At the r²SCAN level, Hf4Ir7Ge6 (Im-3m) shows a formation energy of -0.79 eV/atom.
At the r²SCAN level, TlYO3 (R-3) shows a formation energy of -2.27 eV/atom.
At the r²SCAN level, MgRhBi (Pnma) shows a formation energy of -0.29 eV/atom.
At the GGA-PBE level, SrAlSiN3 (Cc) shows a formation energy of -1.22 eV/atom.